Calculations on an ordered monolayer of the thiol C11H22S (R-SH → RS* + ½ H2, R = undec-10-enyl) on bare Co(0001) surface (surface density 3.81 molecules per nm², 1 in each cell) with r²SCAN+rVV10 on rev-vdW-DF2 geometries (remark: not checked against measurements; uncertain by about 0.2 μB) yield a change in the ferromagnetic slab's spin moment on coating of 0.1 μB per molecule. Calculations on an ordered monolayer of the alkyne C8H6 (R-C≡CH → RCC* + ½ H2, R = phenyl) on bare Ni(111) surface (surface density 4.81 molecules per nm², 2 in each cell) with BEEF-vdW on rev-vdW-DF2 geometries (remark: not checked against measurements; uncertain by about 0.2 μB) yield a change in the ferromagnetic slab's spin moment on coating of -1.2 μB per molecule.